transition-state theory on r2SCAN+rVV10 (no better than guessing on published processes) gives the initial uptake of tetrakis(dimethylamido)molybdenum after the inhibitor acetylacetone (enol) (100 Pa; a full layer wherever it stays) on bare Mo(110) versus amorphous SiO2 with 4.1 OH per nm² (precursor at 10 Pa) (remark: this method missed its lab check on sticking probabilities; first steps on ideal surfaces, not a film's selectivity; one patch of a glass that a learned potential made; the slab has a lower form; this approach missed its lab check on selectivity; uptake on Mo(110) may be too high; uptake on SiO2 may be too high) a log10 of the uptake rate on Mo(110) over that on SiO2 (150 °C) of -27.4, a log10 of the uptake rate on Mo(110) over that on SiO2 (250 °C) of -24.0 and a log10 of the uptake rate on Mo(110) over that on SiO2 (350 °C) of -21.6.